Calculated properties

- ordered In₀.₅Al₀.₅P [P4̄m2], Al-site Ba (BaAl): r²SCAN shortest Ba–P separation, defect charge +2 3.01 Å, magnitude of the Ba displacement from its lattice site for defect charge +2 0.87 Å, shortest Ba–P separation, defect charge 0 2.89 Å, magnitude of the Ba displacement from its lattice site for defect charge 0 0.67 Å, shortest Ba–P separation, defect charge -1 2.95 Å, magnitude of the Ba displacement from its lattice site for defect charge -1 0.63 Å